First-principles data

At the MACE-MPA-0 (machine-learned potential) level, orthorhombic magnesium cadmium zinc oxide (MgCdZnO3) (space group Imm2) (uniaxial [100] strain of +3%) shows a strain energy per atom of 3.424 meV atom⁻¹ and a σ_uniaxial (tensile > 0) of 2.633 GPa.

According to PBEsol, monoclinic magnesium zinc oxide (Mg3ZnO4) (space group C2/m) (ε_biax = -2.4% in the (001) plane) has a strain energy per atom of 12.71 meV atom⁻¹ and a half-trace of the in-plane stress tensor (compression negative) of -9.162 GPa.

According to LDA, Li7Mg (space group P-6m2) (+2.4% biaxial strain in the (0001) plane) (remark: doubtful: the k-mesh, or the interpolation on it, may be too coarse) has a strain energy per atom of 2.165 meV atom⁻¹ and a half-trace of the in-plane stress tensor (compression negative) of 0.851 GPa.

At the EAM (force field) level, tetragonal intermetallic Zr4CoAu (space group I422) (sheared by +3.6% between the [100] and [001] axes) shows a strain energy per atom of 2.782 meV atom⁻¹ and a tangential stress of 1.219 GPa.

At the MACE-MPA-0+D3(BJ) (machine-learned potential) level, delta-GaSe (space group P63mc) (+4.5% biaxial strain in the (0001) plane) shows a strain energy per atom of 30.41 meV atom⁻¹ and a half-trace of the in-plane stress tensor (compression negative) of 4.078 GPa.

At the PBEsol level, monoclinic SnGe2Si3N8 (space group Pm) (ε_biax = +1.2% in the (001) plane) shows a strain energy per atom of 2.252 meV atom⁻¹ and a half-trace of the in-plane stress tensor (compression negative) of 2.127 GPa.

According to MACE-MPA-0 (machine-learned potential), monoclinic titanium platinum silicide (Ti3PtSi4) (space group Pm) (ε_biax = -0.8% in the (001) plane) has a strain energy per atom of 0.977 meV atom⁻¹ and a half-trace of the in-plane stress tensor (compression negative) of -1.206 GPa.

At the SevenNet-0 (machine-learned potential) level, tetragonal lanthanum aluminum silicide (LaAlSi) (space group I41md) ((001) plane strained biaxially by +2.4%, remaining dimensions unchanged) shows a strain energy per atom of 12.20 meV atom⁻¹ and a half-trace of the in-plane stress tensor (compression negative) of 3.300 GPa.

According to BLYP, wolframite-type ScTaO4 (space group P2/c) (-1.5% biaxial strain in the (001) plane) has a strain energy per atom of 4.933 meV atom⁻¹ and a half-trace of the in-plane stress tensor (compression negative) of -4.452 GPa.

At the PET-MAD-S 1.6 (machine-learned potential) level, wurtzite HgS (space group P63mc) (uniaxial [11-20] strain of -1.2%) shows a strain energy per atom of 0.468 meV atom⁻¹ and a σ_uniaxial (tensile > 0) of -0.452 GPa.

According to PET-OMAD-S (machine-learned potential), δ-MoN (space group P63mc) ((0001) plane strained biaxially by +2%, remaining dimensions unchanged) has a strain energy per atom of 16.38 meV atom⁻¹ and a half-trace of the in-plane stress tensor (compression negative) of 12.77 GPa.

At the PBEsol level, hieratite (K2SiF6) (uniaxial [111] strain of +3%) shows a strain energy per atom of 1.060 meV atom⁻¹ and a σ_uniaxial (tensile > 0) of 0.784 GPa.

At the MACE-MPA-0 (machine-learned potential) level, monoclinic GaAlB2N4 (space group Cm) (uniaxial [001] strain of -3%) shows a strain energy per atom of 9.069 meV atom⁻¹ and a σ_uniaxial (tensile > 0) of -11.48 GPa.

At the PBEsol level, KLaRu2O6 (space group Amm2) (+4.5% biaxial strain in the (001) plane) shows a strain energy per atom of 50.07 meV atom⁻¹ and a half-trace of the in-plane stress tensor (compression negative) of 14.36 GPa.

According to PBEsol, orthorhombic tantalum oxide (Ta2O5) (space group Cmmm) (ε_biax = +2% in the (100) plane) has a strain energy per atom of 16.13 meV atom⁻¹ and a half-trace of the in-plane stress tensor (compression negative) of 9.242 GPa.

At the PET-OMat-S (machine-learned potential) level, orthorhombic intermetallic Ru5Co3Al8 (space group Pmmm) (sheared by +2.25% between the [010] and [001] axes) shows a strain energy per atom of 2.454 meV atom⁻¹ and a tangential stress of 2.701 GPa.